First-principles data

rev-vdW-DF2//r2SCAN+rVV10 predicts that the reaction HCl(g) → HCl(surface, split or whole) on rearranged configuration of a-Si3N4 with surface NH2 and NH after HCl adsorption at 6.9 molecules/nm² (1.16 nm² cell) (remark: not checked against measurements; a rebuilt layer, which a real surface needn't reach; its edge-sharing tetrahedra may be unusually reactive; one patch of a glass that a learned potential made) has an integral reaction energy at this coverage, averaged from zero coverage of -1.30 eV and a mean differential reaction energy over the coverage step from 5.2 per nm² to this coverage of -0.91 eV. r²SCAN predicts that interstitial Ta in diamond cubic Si in Fd-3m (in the lowest form on its migration path) (remark: this method missed its lab check) has a lowest principal value of the force dipole tensor at defect charge q = 0 (positive when it dilates the crystal) of 3.4 eV, a median of the three elastic dipole tensor eigenvalues for the defect with charge 0 (positive when the crystal tends to expand) of 3.4 eV and a highest principal component of the elastic dipole tensor, P_max (charge state 0, positive for expansion of the host) of 4.6 eV. PBEsol on r2SCAN+rVV10 geometries predicts that Al-doped rutile TiO2 with 2 Al replacing Ti and 1 O vacancy per 8 formula units (lowest arrangement found, (100) film at 0% biaxial strain, space group Cm, the ideal rutile cell's axes) (remark: not checked against measurements) has an average oxygen Born charge along a of -2.54 e, a site-averaged b-axis Born effective charge of oxygen of -2.54 e and an avg. O Born effective charge (BEC, cc component) of -3.02 e. RPBE on r2SCAN geometries predicts that tin impurity atoms dissolved in Ti5Si3 (pentatitanium trisilicide) in P63/mcm, hexagonal (rich limits set by the pure elements or spontaneous vacancies, ignoring other compounds) (remark: the same calculation in r2SCAN missed its lab check; this route is in doubt) has an equilibrium activation energy for diffusion by the Ti vacancy mechanism, relative to its most stable site (Ti-rich limit) of 7.33 eV and an equilibrium E_a for Ti-vacancy-assisted diffusion from the ground-state site, Si-rich of 3.51 eV.